Ba2TiO6Te (R3m, no. 160), wavelength: 1550 by crystal optics for second-harmonic generation (r2SCAN's bands, shifted to HSE06's gap) → walk-off angle along the optimal phase-matching direction at 1550 nm 3.5 °, refractive-index anisotropy at 1550 nm 0.128, shortest phase-matched second-harmonic wavelength 387 nm